DFT results

Formula & Symmetry & Case & Method & DOS within ~0.4 eV of E$_F$ [states/eV per atom] \\
\hline
CaPt3Si & I4mm & neutral O interstitial, 25-atom cell & PBEsol & 0.278 \\